Simulation summary

r2SCAN meta-GGA predicts that hexagonal Al5Fe (P-62m) (ferromagnetically ordered) has a DOS within ~0.4 eV of EF of 0.341 states/eV per atom, a spin polarisation of the electronic states near the Fermi level of 45.77 % and a largest local spin magnetic moment μ_spin of 1.134 μ_B.

DFT (PBEsol) gives Mg3Pb4S7 (R-3m) (+1.5% shear strain between [1-100] and [0001]) a DOS within ~0.4 eV of EF of 0.044 states/eV per atom, a strain energy of 0.753 meV/atom and a shear stress of 0.727 GPa.

r²SCAN-L gives tetragonal AgBi2Pd9 (P4/mmm) (at 8 gigapascals) a DOS within ~0.4 eV of EF of 0.604 states/eV per atom.

DFT-LDA predicts that monoclinic Au5Bi2CoCu4 (Cm) (remark: not the ground state) has a DOS within ~0.4 eV of EF of 0.577 states/eV per atom, a spin polarisation of the electronic states near the Fermi level of -44.13 % and a largest local spin magnetic moment μ_spin of 1.426 μ_B.